Task: estimate the PET-MAD-S 1.6 (machine-learned potential) result for the (11-20) surface of ilmenite-type ZnSiO3 (R-3) (4.8 Å film).
Answer: surface energy 1.28 J/m2

Task: estimate the MS0 result for a (100) slab of Sc3SiN (thickness t ≈ 9 Å (ordered-cell indices), In substitution at the outermost Sc sites).
Answer: density of states within about 0.2 eV of the Fermi level 0.496 states/eV per atom

Task: estimate the HSE06 result for a S dopant on a Te site (next to 3 Cu and 1 Sn) in monoclinic SnCu2Te3 (Cm) (1 in every 15 substituted).
Answer: substitution energy -0.20 eV

Q: What does PBEsol give for a Te dopant on a Se site (3-fold site) in a sheet of SbSe2 (1 in every 48 substituted)?
A: The ionization energy is 5.03 eV.

Q: What does LDA give for Pd substituting for Ta in Zn3Ta2O8 (C2/c) (1 in 4)?
A: The net spin moment of the cell is 1 μB and the largest spin moment on one atom is 0.320 μB.

Task: estimate the HSE06 result for the (100) surface of ScNb2Si2 (P4/mbm) (6.9 Å film).
Answer: calculated band gap 0.00 eV

Q: What does PBEsol give for the (110) surface of Ge3Si (P21/m) (10.1 Å film, hydrogen-capped)?
A: The electron affinity is 3.41 eV.

Task: estimate the PBEsol result for neutral Ag on the Pt site (4-fold site) in tetragonal Sn4AgPt3Sr2 (P-4m2) (30-atom supercell, referenced to the pure elements).
Answer: formation energy 0.74 eV